First-principles data

When C5H5FIN (P2_1/m) (under an applied pressure of 3 GPa) is calculated with PET-OMAD-S+D3(BJ) (machine-learned potential), the atomic volume is 10.5 Å³ per atom.
When Ca3Ag2In (P4/mmm) is calculated with PET-OMat-S (machine-learned potential), the C44 is 22.85 GPa, the isotropic Poisson ratio (VRH) is 0.281, the longitudinal wave speed c_L in a polycrystal is 3.576 km s⁻¹, the transverse elastic wave velocity in the polycrystal is 1.972 km s⁻¹ and the Θ_D (elastic) is 218.8 K.
We ran r2SCAN on ordered BaSi0.25Ge0.75 (Cm) (uniaxial strain ∥ [010]: +0.8%) and found that its average DOS within approximately ±0.2 eV of the Fermi level is 0.280 states/eV per atom, its strain energy E_s is 0.352 meV/atom and its uniaxial stress (tension positive) is 0.438 GPa.
When C5H4F2OS2 (C2/c) (+1.5% biaxial strain in the (100) plane, other dimensions held) is calculated with r2SCAN+rVV10 (remark: doubtful), the hole eff. mass (directional harmonic avg.) is 3.627 m0.
When Ru2Ni3Al3Si2 (Amm2) (+1% (001) biaxial strain) is calculated with HISS, the calculated bandgap energy is 0.00 eV.
We ran r2SCAN on cuprous cyanide (P6mm) (-1.2% (11-20) biaxial strain) (remark: doubtful) and found that its electron effective mass m* is 0.33 m0.
We ran SCAN on TaCoAgAl (F-43m) (remark: doubtful: it includes the strain energy of another functional's geometry) and found that its formation energy is 0.02 eV/atom.
When Cr4NiGaS8 (F-43m) is calculated with PBEsol, the bulk modulus B_0 is 96 GPa.